{"compound": "TbLiS2", "space_group": "R-3m", "method": "GGA-PBEsol", "calculated density [g/cc]": 4.842, "average nearest-neighbor distance [Å]": 2.697, "cell parameter a [Å]": 3.879, "c-axis lattice parameter [Å]": 18.16, "average distance from the Li site to its 6 nearest neighbors [Å]": 2.692}
{"compound": "Zn7CuO8", "space_group": "P4/mmm", "method": "MACE-MPA-0 (machine-learned potential)", "c44 [GPa]": 80.92, "Poisson's ratio νH in the Hill approximation": 0.359, "longitudinal wave velocity of the polycrystalline aggregate [km/s]": 6.195, "transverse wave speed cT in a polycrystalline solid [km/s]": 2.907, "elastic-constant Debye temperature TD [K]": 450.3}
{"compound": "In3TlAl2Sb6", "space_group": "Pmm2", "method": "HSE", "theoretical energy band gap [eV]": 0.40}
{"compound": "RbCrSe2", "space_group": "C2/c", "method": "HSE", "remark": "doubtful: it relaxed to a cell whose proportions differ from the given one's by over 8%", "theoretical energy band gap [eV]": 1.74}
{"compound": "InScGe2O7", "space_group": "C2", "method": "r²SCAN", "transverse wave speed cT in a polycrystalline solid [km/s]": 3.357, "elastic-constant Debye temperature TD [K]": 479.5}
{"compound": "C7H9NO2S", "space_group": "P1", "system": "biaxial ε∥ = +0.75%, (100) plane", "method": "vdW-DF2", "theoretical minimum direct band gap [eV]": 4.061}
{"compound": "Hg2Cu2S3Te", "space_group": "Cm", "method": "r²SCAN", "reflectance at 589 nm [%]": 8.536, "refractive index at 589 nm": 1.695, "optical constant k at λ = 589 nm": 0.387, "refractive index at 193 nm": 1.934, "optical constant k at λ = 193 nm": 1.478}
{"compound": "Ti2Cu2Co2ZnAl", "space_group": "P-4m2", "system": "cell parameters taken from Ti2Ir2Co2ZnAl", "method": "r²SCAN+rVV10", "theoretical energy band gap [eV]": 0.00}